Calculated properties

## a-InGaZnO4 (low density, 4.75 g/cc), O atom (bonded to 2 Ga and 1 Zn; 3.67 Å from the defect) at interstitial H (charge +1; as a hydroxyl; nearest metals Ga at 2.4 Å, In at 2.6 Å, Zn at 2.8 Å, Ga at 3.2 Å and Zn at 3.3 Å)
LAK on r2SCAN geometries results
remark: such values missed their lab check; a learned potential made the glass
¹⁷O quadrupolar coupling constant C_Q: -4.75 MHz